Simulation summary

| Formula | Symmetry | System | Functional | Remark | Result |
|---|---|---|---|---|---|
| Ba4Au3Zn | Pmm2 | Ga substituting for Zn, 1 in 4 | HSE | - | DOS within ~0.4 eV of E_F 0.627 states/eV per atom |
| Ti₃WGeSi₇ | P2, monoclinic | neutral Ge-on-Si antisite (site 7 of 7), calculated in a cell of 36 atoms | HSE | - | DOS within ~0.4 eV of E_F 0.228 states/eV per atom |
| Zr2CuSi4 | Cmcm | Hf substituting for Zr (10-fold site), 12.5% Hf | HSE | - | DOS within ~0.4 eV of E_F 0.208 states/eV per atom |
| Ge₃Si₃C₄ | C2, monoclinic | Sb at the Si position (site 3 of 3), 1-in-15 replacement | r²SCAN | - | DOS within ~0.4 eV of E_F 0.106 states/eV per atom |
| NbSi₄C₅ | P3m1, trigonal | - | HSE | - | DOS within ~0.4 eV of E_F 0.173 states/eV per atom |
| Th₅Pb₃ | P6₃/mcm, hexagonal | Ga at the Pb position, 1-in-12 replacement | HSE03 | - | DOS within ~0.4 eV of E_F 0.633 states/eV per atom |
| L12 TiAl₃ | Pm-3m, cubic | Pb at the Ti position, 25% Pb-doped | SCAN+rVV10 | - | DOS within ~0.4 eV of E_F 0.465 states/eV per atom |
| VCr₃Mo₂Ge₂ | C2, monoclinic | - | r²SCAN | - | DOS within ~0.4 eV of E_F 0.621 states/eV per atom; Cr₃Mo₃Ge₂–V₃Cr₃Ge₂ mixing energy (R32 endmembers as reference) -2.705 meV/atom |
| YbNi₂As₂ | Fmmm, orthorhombic | - | GAM | - | DOS within ~0.4 eV of E_F 0.533 states/eV per atom |
| 2H-Ag | - | - | r2SCAN+rVV10 | - | DOS within ~0.4 eV of E_F 0.267 states/eV per atom |
| C54 TiSi₂ | Fddd, orthorhombic | As at the Si position, 1-in-24 replacement | HSE | - | DOS within ~0.4 eV of E_F 0.270 states/eV per atom |
| TiMo₃Se₇Te | P1, triclinic | S at the Se position (site 3 of 7), 1-in-14 replacement | HSEsol+SOC | - | DOS within ~0.4 eV of E_F 0.216 states/eV per atom |
| C49 HfSi₂ | - | Pb at the Si position (next to 4 Hf and 4 Si), 25% Pb-doped | DFT-LDA | - | DOS within ~0.4 eV of E_F 0.306 states/eV per atom |
| CrRh₂Sn | I4/mmm, tetragonal | - | AM05 | - | DOS within ~0.4 eV of E_F 0.673 states/eV per atom; largest atomic spin magnetic moment 2.837 μ_B |
| NbWMo₂Te₈ | P-6m2, hexagonal | Sb at the Te position (site 4 of 4), 1-in-32 replacement | WC | doubtful: the cells may differ in a second way, such as a distortion that only some of them made, so their differences needn't come from the stated change | DOS within ~0.4 eV of E_F 0.398 states/eV per atom |
| Hf₂Ni₃CuAl₂ | P3m1, trigonal | neutral Al-on-Ni antisite (next to 3 Al, 4 Hf and 4 Ni), calculated in a cell of 32 atoms | GGA-PBEsol | - | DOS within ~0.4 eV of E_F 0.498 states/eV per atom |